Hf6Co5Ru in Immm / r²SCAN / electronic density of states at the Fermi level N(EF): 0.43 per eV per atom